Simulation summary

r²SCAN+rVV10 gives In₃Te₄I (C2, #5) an elastic shear modulus of 11 GPa and an elastic modulus of 28 GPa.